Compound & Symmetry & System & Functional & Result & experimental value \\
\hline
SrI$_2$ (strontium diiodide) & P4$_2$/nmc, no. 137 & - & DFT (r2SCAN) & magnetic moment per atom 0.00 μB per atom & - \\
palladium germanide (Pd$_7$Ge) & Fm-3m, no. 225 & - & DFT (r2SCAN) & compression modulus 182 GPa & - \\
ScZn$_2$Ga intermetallic & Cmc2$_1$, no. 36 & nonmagnetic calculation & DFT (r2SCAN) & cell volume per atom 16.4 A^3/atom & - \\
Fe$_2$NiSiO$_6$ & Pna2$_1$, no. 33 & - & r2SCAN+U & E$_{form}$ -1.99 eV per atom & - \\
manganese titanium nitride (MnTi$_3$N$_4$) & Pm-3m, no. 221 & double counting: fixed, bands: r2scan, kelvin: 600 & r2SCAN+DMFT at 600 K with a fixed double counting, paramagnetic & gap in the paramagnetic DMFT spectral function 0.0 eV; largest screened local moment along one axis from paramagnetic DMFT 0.60 Bohr magnetons; largest instantaneous local magnetic moment along one axis from DMFT 1.50 Bohr magnetons & - \\
beryllium zinc phosphide (Be$_2$ZnP$_2$) & P-4m2, no. 115 & - & hybrid DFT (HSE06) & calculated min. direct gap 2.01 eV & - \\
copper tin oxide (CuSn$_2$O$_3$) & P2$_1$/c, no. 14 & - & r2SCAN+rVV10 & E$_{form}$ -1.40 eV per atom & - \\
scandium iron carbide (ScFeC$_2$) & P6$_3$/mmc, no. 194 & - & DFT-PBEsol & cell volume per atom 9.9 A^3/atom & - \\
copper niobium oxide (Cu$_5$NbO$_4$) & P-1, no. 2 & - & DFT (r2SCAN) & magnetic moment per atom 0.00 μB per atom & - \\
MgTa$_2$O$_6$ (magnesium ditantalate) & C2/m, no. 12 & nonmagnetic calculation & DFT (r2SCAN) & calculated density 6.40 g cm⁻³; cohesive energy (E$_{coh}$) 6.70 eV per atom & - \\
yttrium gallium oxide (YGa$_3$O$_6$) & P2$_1$/c, no. 14 & - & r2SCAN+rVV10 & calculated density 6.23 g cm⁻³; decomposition energy (negative if stable) 39 meV/atom; cohesive energy (E$_{coh}$) 5.65 eV per atom & - \\
α-ferric fluoride & - & - & r2SCAN+U & calculated density 3.66 g cm⁻³ & density = 3.52 g/cm³ (D0_12) \\
CoSrSb$_2$S$_5$ & P2$_1$2$_1$2$_1$, no. 19 & - & r2SCAN+rVV10 & E$_{form}$ -0.81 eV per atom & - \\
V$_3$Fe$_5$Zn$_2$ intermetallic & P4/nmm, no. 129 & - & DFT (r2SCAN) & cell volume per atom 12.8 A^3/atom & - \\
lithium copper oxide (Li$_2$Cu$_2$O$_3$) & Pnnm, no. 58 & - & DFT (r2SCAN) & magnetic moment per atom 0.00 μB per atom & - \\
rubidium copper vanadium oxide (Rb$_2$CuVO$_4$) & F-43m, no. 216 & - & DFT (r2SCAN) & calculated density 3.89 g cm⁻³; decomposition energy (negative if stable) 173 meV/atom; cohesive energy (E$_{coh}$) 4.60 eV per atom & - \\